{"compound": "[GeCl₆]2- in aqueous media", "system": "S = 0 state in an octahedral environment", "method": "B3LYP-D4/C-PCM with no outer waters", "interatomic distance between bonded germanium and chlorine atoms [Å]": 2.349}